Relaxed structures from a DFT study of the aqueous cleavage of the Si-O bond of SiF3-OSi(CH3)3 (a cluster model of a silylated oxide or low-k film) by water (helped by H3PO4); 3 further explicit waters

They can include metastable forms and fragments. Learned potentials proposed many of the starting structures.

An intermediate (3 C, 3 F, 20 H, 9 O, 1 P and 2 Si atoms, singlet), relaxed in B3LYP-D4 in a continuum of water:
38
pbc="F F F"
C -2.196 -1.192 -2.145
Si -0.522 -0.373 -2.227
C -0.696 1.473 -2.416
C 0.525 -1.079 -3.599
O 0.258 -0.615 -0.771
Si 0.754 -1.763 0.259
F 0.464 -3.06 -0.774
F -0.28 -2.433 1.349
F 2.333 -2.168 0.331
O -0.016 0.565 4.741
O 1.089 -0.531 1.554
P 1.538 0.92 1.639
O 0.491 1.875 1.008
O 1.803 1.271 3.125
O 2.895 1.207 0.955
O 3.177 1.001 -1.569
O -1.723 -0.765 3.073
O -1.945 1.223 1.218
H -2.102 -2.283 -2.021
H -2.767 -1.002 -3.07
H -2.78 -0.798 -1.298
H -1.306 1.9 -1.604
H -1.183 1.717 -3.375
H 0.289 1.968 -2.4
H 0.069 -0.869 -4.581
H 1.532 -0.631 -3.592
H 0.634 -2.17 -3.499
H 1.058 1.002 3.799
H -1.231 -1.446 2.573
H -2.485 1.95 1.565
H -0.514 1.619 1.097
H -0.491 1.33 5.103
H 2.548 1.568 -2.046
H 2.962 1.118 -0.069
H -2.505 -1.212 3.432
H -0.682 0.071 4.197
H 2.981 0.1 -1.874
H -1.975 0.514 1.909
